First-principles data

- FeIn2O4 (I4_1/amd), calculated at 600 K: r²SCAN+U phonon thermal conductivity (κph) 4.9 W/m-K, lattice thermal conductivity κl in the absence of isotopic disorder 4.9 W/m-K, lattice thermal conductivity κL for 100 nm grains 3.2 W/m-K, lattice component of thermal diffusivity 1.6 mm²/s, constant-volume heat capacity 3.01 MJ/(m³ K), heat-capacity-weighted anharmonic phonon linewidth as a percentage of frequency 4.7